First-principles data

AlGa₃P₄ (space group P4̄3m, no. 215), substitutional C on the Ga site, chemically ordered alloy by r²SCAN → number of unpaired electrons per defect of charge +1 0.0, number of unpaired electrons per defect of charge 0 1, number of unpaired electrons per defect of charge -1 0.0, C local moment for q = 0 (PAW sphere) 0.28 Bohr magnetons
Al₂AsSb (space group P4̄m2, no. 115), N interstitial, chemically ordered alloy by r2SCAN+rVV10 (remark: the spin is unsure; a lower state may be missing) → number of unpaired electrons per defect of charge +1 0.0, number of unpaired electrons per defect of charge 0 1, number of unpaired electrons per defect of charge -2 1, number of unpaired electrons per defect of charge -3 0.0, N local moment for q = 0 (PAW sphere) 0.02 Bohr magnetons, N local moment for q = -2 (PAW sphere) 0.01 Bohr magnetons
Mg3CdTe4 (space group P-43m), interstitial W, an ordered alloy by r2SCAN+rVV10 (remark: the spin is unsure; a lower state may be missing) → number of unpaired electrons per defect of charge +3 3, number of unpaired electrons per defect of charge 0 4, W local moment for q = +3 (PAW sphere) 2.55 Bohr magnetons, W local moment for q = 0 (PAW sphere) 3.03 Bohr magnetons
Al₃GaP₄ (space group P4̄3m, no. 215), substitutional Ca on the Ga site, chemically ordered alloy by r²SCAN → number of unpaired electrons per defect of charge 0 1, number of unpaired electrons per defect of charge -1 0.0
Al₃As₄In (space group P4̄3m, no. 215), substitutional Ba on the Al site, chemically ordered alloy by r²SCAN (remark: the spin is unsure) → number of unpaired electrons per defect of charge 0 1, number of unpaired electrons per defect of charge -1 0.0